DFT results

A surface Co atom (bonded to H and 9 Co; level with the adsorbate-free surface's top heavy atom; one of 2 alike) beside reacted RuCp2 (split into C10H9Ru (on Co) and H (on Co)) on clean (0001) surface of cobalt (coverage 1.19 per nm²) was studied in r2SCAN+rVV10 (remark: other products may be lower), where its bond length Co-H equals 1.74 Å, its shortest bond length Co-Co equals 2.39 Å and its longest bond length Co-Co equals 2.50 Å.

Within r2SCAN+rVV10, a surface Co atom (bonded to H and 7 Si, and to B of the adsorbate; 0.4 Å below the adsorbate-free surface's top heavy atom) beside reacted B2H6 (split into B2H5 (on Co and Si) and H (on Co)) on bare CoSi2(111), ending in a Si-Co-Si trilayer (coverage 0.91 per nm²) (remark: other products may be lower) is found to have a bond length Co-H of 1.60 Å, a shortest bond length Co-Si of 2.30 Å, a longest bond length Co-Si of 2.50 Å and a bond length Co-B (to the adsorbate) of 2.08 Å.